1. the gas-phase dissociation HNO⁺ → NO + H⁺: ωB97M-V//ωB97X-D3(BJ) (remark: not checked against measurements) E_diss at 0 K 5.33 eV
2. fluorinated monoclinic HfO2(-111), with 18.3 F per nm², C atom (bonded to 2 C and N) of intact adsorbed aniline, coverage 0.76 per nm²: r2SCAN on r2SCAN+rVV10 geometries (remark: the surface is metastable, as it has a lower form; a bond of the surface opens) ground-state Bader charge of C 0.18 e, q_Bader(C) with the core hole (hole charge included) -0.89 e, increase in the adsorbate's Bader electron population with the core hole (an overestimate of the charge transfer) 0.11
3. second intermediate in the aqueous cleavage of the Hf-O bond of Hf(OH)3-OHf(OH)3 (a cluster model of HfO2) by NH2OH (by its O), 3 further explicit waters, etchant at 1 mol/L, a path on which the metal first binds the new group; at this point: with the bond whole and a new group other than water on the metal: B3LYP-D4/C-PCM internuclear distance of the scissile Hf–O bond to the leaving group 2.180 angstrom
4. hydroxylated monoclinic ZrO2(-111), with 4.5 bridging OH per nm², MoO2Cl2 adsorbed on a full inhibitor layer of acetic acid (bound by AcOH + OH* → C2H3O2* + H2O; 4.5 per nm²), less one molecule per cell,, 1.33 nm² cell: r2SCAN+rVV10 (remark: not checked against measurements; includes a rearrangement of the surface) molecular E_ads, negative for exothermic adsorption -2.14 eV
5. quartz (silica) (#154), fluorine–tin defect pair (F_{O}–Sn_{Si}), charge 0, spin 1/2, about C1 symmetry, nucleus: O with 2 Si at 1.62 to 1.63 Å, 2.75 Å from the atom with the most spin: DD-PBE0 on HSE06 geometries ¹⁷O hyperfine coupling (Axx + Ayy + Azz)/3 -78.9 MHz, anisotropic part b of the ¹⁷O hyperfine interaction (A∥ = a_iso + 2b) -9.59 MHz, ¹⁷O quadrupolar coupling constant CQ -5.43 MHz, N↑ − N↓ in the atom's Voronoi cell 0.088 electrons
6. clean molybdenum (110) surface, reaction [O]* + Mo(CO)6 → [O]Mo(CO)5* + CO at a full inhibitor layer of butanoic acid (bound by nPrCOOH → C4H7O* + O* + ½ H2; 3.9 per nm²), 1.54 nm² cell, gas at 10 Pa: transition-state theory on rev-vdW-DF2//r2SCAN+rVV10 (remark: not checked against measurements; an unconfirmed saddle; the separated products may be too high; with estimated vibrations) log10(net TOF / s⁻¹) at 150 °C, without competing reactions -21.7, log10(net TOF / s⁻¹) at 250 °C, without competing reactions -18.2, log10(net TOF / s⁻¹) at 350 °C, without competing reactions -15.8
7. the gas-phase reaction TeH(iPr) → Te + C3H8: ωB97M(2)//PBE0-D3(BJ) (remark: not checked against measurements; spin-orbit coupling is treated only roughly) reaction enthalpy at 298 K 75.7 kJ/mol
8. a-InGaZnO (In:Ga:Zn = 5:1:6), Zn atom (bonded to 4 O and 1 H; to 5 O without the defect; 1.68 Å from the defect) at an O vacancy holding one H (charge -1; as H on metal; the missing O was bonded to 2 In and 2 Zn; nearest metals In at 1.6 Å, In at 1.9 Å, In at 2.5 Å, Zn at 2.5 Å and Zn at 2.8 Å): HSE06 on r2SCAN geometries (remark: such values missed their lab check; a learned potential made the glass; it may ionize in a larger cell; metals trap two of the electrons, and in HSE06 such forms are almost never as stable as charge +1; includes a lasting rearrangement of the glass) ⁶⁷Zn quadrupole coupling constant (C_Q) 12.4 MHz
9. gallium nitride (GaN), substitutional niobium impurity at the gallium site (Nb_{Ga}), net spin 1 μB at charge +1 and 2 μB at charge 0: DFT (r2SCAN) (remark: one charge would lose its carrier to a band; such barriers missed their lab check, and real ones can be far lower) electron capture barrier Eb (classical, CCD, initial charge state q = +1) 0.23 eV
10. Ru(C6H6)(tmm) adsorbed on Ru(0001), tmm: trimethylenemethane: rev-vdW-DF2 nearest surface Ru distance from adsorbate C 2.26 angstrom, longest intra-adsorbate Ru-C bond length 2.31 angstrom, longest C–C bond in the adsorbed species 1.45 angstrom
11. gas-phase reaction Zr(vinyl)(NMe2)3 → Zr(NMe2)3 + vinyl: ωB97M-V//PBE0-D3(BJ) (remark: not checked against measurements) bond strength as the dissociation enthalpy at T = 298 K 351.6 kJ/mol, ΔG_rxn at 298 K and 1 bar 302 kJ/mol, ΔG_rxn at 500 K and 1 bar 267 kJ/mol, ΔG_rxn at 700 K and 1 bar 232 kJ/mol
12. InGaZnO4 with an amorphous structure, O atom (bonded to 2 In and 1 Ga; 2.59 Å from the defect) at interstitial H (charge -1; as a hydroxyl; nearest metals Zn at 2.4 Å, Ga at 2.6 Å, In at 2.6 Å, In at 2.9 Å and Zn at 3.2 Å): LAK on r2SCAN geometries (remark: such values missed their lab check; a learned potential made the glass; it may ionize in a larger cell; metals trap two of the electrons, and in HSE06 such forms are almost never as stable as charge +1; includes a lasting rearrangement of the glass) C_Q (e²qQ/h) of ¹⁷O 2.47 MHz
13. interstitial H in amorphous In-Ga-Zn oxide (In:Ga:Zn = 3:1:1), charge +1, as a hydroxyl whose O is bonded to Zn at 1.97 Å, In at 2.20 Å, with the next O 1.73 Å from H: DFT (r2SCAN) (remark: a learned potential made the glass; this method's wavenumbers just missed their lab check) harmonic vibrational frequency of the O-H stretch 3262 1/cm, O–H bond length 0.988 angstrom, Bader charge of the hydrogen atom 0.61 e
14. isolated neutral Ne–Sc atom pair, lowest electronic state found, spin-unrestricted: scalar-relativistic r2SCAN excess of α over β electrons at an interatomic distance of 0.4 Å 1, excess of α over β electrons at an interatomic distance of 0.5 Å 3, excess of α over β electrons at an interatomic distance of 0.6 Å 3, excess of α over β electrons at an interatomic distance of 0.7 Å 3, excess of α over β electrons at an interatomic distance of 0.8 Å 3, excess of α over β electrons at an interatomic distance of 0.9 Å 1
15. the gas-phase ion-pair formation e⁻ + AuMe(CO) → Au(CO)⁺ + CH3⁻ + e⁻: CCSD(T)//ωB97X-D3(BJ) (remark: not checked against measurements) thermodynamic threshold (T = 0 K) 10.97 eV
16. anatase TiO2, (001) film strained 50% of the way to the lattice of SrVO3, space group I41/amd, the ideal anatase cell's axes a ≤ b: PBEsol on r2SCAN+rVV10 geometries (remark: this method missed its lab check) ε∞,aa 6.89, high-frequency dielectric constant along b 6.89, clamped-ion dielectric constant in the c direction 6.33
17. Ca and Hf co-doped wurtzite GaN (4.17% and 4.17% of cation sites, respectively), stress-free, one quasi-random Ga44Ca2Hf2N48 cell: DFT (LDA) (remark: the same calculation in r2SCAN+rVV10 missed its lab check) high-frequency relative permittivity ε∞ perpendicular to c 5.81, electronic dielectric constant along [0001] 6.01
18. gas-phase reaction Si2H6 → SiH2(SiH3) + H: r2SCAN-D4//PBE0-D3(BJ) bond strength as the dissociation enthalpy at T = 298 K 354.0 kJ/mol
19. amorphous Ta2O5 with 4.7 OH per nm², reaction [C4H9S]* + Ru(tmm)(CO)3 → [C4H9S]Ru(tmm)(CO)2* + CO (Ru(tmm)(CO)3 = tricarbonyl(trimethylenemethane)ruthenium) at a full inhibitor layer of butanethiol (bound by BuSH + OH* → C4H9S* + H2O; 3.1 per nm²), 1.27 nm² cell: HSE06-D3(BJ)//r2SCAN+rVV10 (remark: not checked against measurements; one patch of a glass that a learned potential made; the slab has a lower form) reaction energy from the separated reactants to the adsorbed products 0.77 eV, ΔE, separated reactants → separated products 0.88 eV
20. amorphous GaZnO_x (Ga/Zn = 1/5), Zn atom (with a share of the trapped electrons; neighbours O at 1.94, 1.95 and 1.99 Å; nearest metal Zn at 2.58 Å; 2.07 Å from the defect) at an O vacancy (charge 0; the missing O was bonded to 4 Zn; nearest metals Zn at 1.5 Å, Zn at 1.7 Å, Zn at 2.0 Å, Zn at 2.1 Å and Zn at 2.8 Å): LAK on r2SCAN geometries (remark: such values missed their lab check; a learned potential made the glass) ⁶⁷Zn quadrupole coupling constant (C_Q) 21.0 MHz, quadrupolar asymmetry 0.45
21. MoO2Cl2 on clean Al(111), coverage 0.91 per nm², intact: r2SCAN+rVV10 (remark: partly dissociated, with a bond stretched by over 18%; at best metastable, as a reacted form is lower in r2SCAN+rVV10) E_def(surface) 0.85 eV, energy cost of distorting the adsorbate from its free geometry to its adsorbed geometry 5.74 eV, interaction energy of the deformed adsorbate and surface -8.90 eV, dispersion component of the adsorption energy from the nonlocal correlation functional -0.42 eV, change in vibrational zero-point energy (ZPE) due to adsorption 0.00 eV, highest harmonic vibrational frequency of the adsorbate 693 1/cm
22. gas-phase reaction CH3CHNCH3 → CH3CHN + CH3: r2SCAN+rVV10//PBE0-D3(BJ) reaction enthalpy at 298 K 282.9 kJ/mol
23. Ga2O3 with an amorphous structure, O atom (bonded to 3 Ga; 3.43 Å from the defect) at interstitial H (charge -1; as a hydroxyl; nearest metals Ga at 2.4 Å, Ga at 2.4 Å, Ga at 2.5 Å, Ga at 2.8 Å and Ga at 3.2 Å): LAK on r2SCAN geometries (remark: such values missed their lab check; a learned potential made the glass; metals trap two of the electrons, and in HSE06 such forms are almost never as stable as charge +1; includes a lasting rearrangement of the glass) C_Q (e²qQ/h) of ¹⁷O 3.61 MHz
24. unsupported 5-cation-layer Hf0.5Zr0.5O2 (001) slab cleaved from the tetragonal P42/nmc phase, indexed on a 3.6 × 3.6 × 5.2 Å cell, Hf and Zr in alternate planes, bare: r2SCAN+rVV10 (remark: the same calculation in HSE06 missed its lab check; the k-mesh can miss a band edge) ionisation energy from the bulk band edge (mean of both faces) 8.18 eV